DFT results

polar orthorhombic (Pca21) Hf0.5Zr0.5O2 with Ge on 3.12% of the cation sites and Ce on 3.12% of the cation sites, cell relaxed to zero stress, single Hf15Zr15GeCeO64 SQS, lowest-energy polarization inversion path found with no imposed uniformity, 32 f.u. / HSE06 on r2SCAN+rVV10 geometries (remark: not checked against measurements) / switching barrier: 24.9 meV per formula unit
gas-phase protolysis Nb(N(CH3)2)5 + CH3CH(CH3)OH → Nb(CH3CH(CH3)O)(N(CH3)2)4 + HN(CH3)2 / r2SCAN-D4//ωB97X-D3(BJ) (remark: the same calculation in ωB97M-V missed its lab check on activation energies) / activation enthalpy at 298 K (from separated reactants, singlet path): -22.8 kJ/mol
Nb_6/β-Si3N4(10-10) with surface NH2 and NH densities of 4.5 and 4.5 nm⁻², respectively, before reaction with the surface / rev-vdW-DF2 (remark: the same calculation in r2SCAN+rVV10 missed its lab check; may include a change of the surface itself; rests on an intact structure that is metastable against reacting with the surface; the flat form isn't level) / energy of the heaped or upright form less the flat-lying form: -1.94 eV
amorphous Ga2O3, O atom (neighbours Ga at 1.88 Å (which has 5 O), Ga at 1.89 Å (4 O), Ga at 1.95 Å (4 O); 2.91 Å from the defect) at an O vacancy (charge 0; the missing O was bonded to 3 Ga; nearest metals Ga at 2.1 Å, Ga at 2.1 Å, Ga at 2.3 Å, Ga at 3.0 Å and Ga at 3.2 Å), 1 eV broadening, energy scale calibrated to ZnO's measured peak / r2SCAN with a full core hole (remark: such values missed their lab check; a learned potential made the glass) / onset of the O K-edge absorption (where the cross-section reaches 0.25 Mb): 533.29 eV / centroid of the O K-edge absorption (over 528 to 548 eV): 538.50 eV / peak energy of the O K-edge absorption (1st of 2 peaks): 535.7 eV / peak energy of the O K-edge absorption (2nd of 2 peaks): 543.1 eV
2H-moly disulfide (P63/mmc, no. 194), F-for-S substitution next to an O-for-S substitution (F_S–O_S), 2H polytype, at the measured lattice, charge -1, atom: O with 3 Mo at 1.99 to 2.06 Å and 1 F at 2.55 Å, part of the defect / r2SCAN ΔSCF (remark: such values missed their lab check) / core-level O 1s binding-energy shift (relative to O on S's site at charge 0): -0.28 eV / initial-state part of the O 1s shift (relative to O on S's site at charge 0): -0.38 eV / final-state (screening) part of the O 1s shift (relative to O on S's site at charge 0): 0.10 eV
h-boron nitride (P63/mmc, no. 194), B-site vacancy (V_B), spin magnetic moments of 2 and 1 μB in charge states -1 and -2, respectively / DD-r2SCAN / mass-weighted displacement ΔQ between the charge states (-1/-2): 5.56 amu^½ Å / largest displacement of an atom between the charge states (-1/-2): 1.01 Å
cubic CaF2 (calcium difluoride) (Fm-3m, no. 225), Na-for-Ca substitution next to a F-site vacancy (Na_Ca–V_F), ground-state configuration in each charge state / HSE06 (remark: not checked against measurements) / relaxation volume (charge +1, Fermi level at the valence band top): 1.8 Å³ / relaxation volume (charge +1, Fermi level at the conduction band bottom): 14.0 Å³
CH2NCH(a) → CH2(a) + HCN(a) at the Al-terminated Ni2Al3(10-11) surface / RPBE//rev-vdW-DF2 (remark: not checked against measurements) / reaction energy (each species adsorbed separately): -0.72 eV